LAK on r²SCAN geometries gives an O atom (bonded to 1 Ga and 3 Zn; 3.75 Å from the defect) at an O vacancy holding one H (charge -1; as H on metal; the missing O was bonded to 1 In and 3 Zn; nearest metals In at 1.4 Å, Zn at 2.2 Å, Zn at 2.4 Å, Zn at 3.0 Å and In at 3.2 Å) in amorphous InGaZnO4 (remark: such values missed their lab check; a learned potential made the glass; metals trap two of the electrons, and in HSE06 such forms are almost never as stable as charge +1; includes a lasting rearrangement of the glass; the sign means little, as η is near 1) a ¹⁷O quadrupole coupling C_Q (eQV_zz/h) of 3.40 MHz.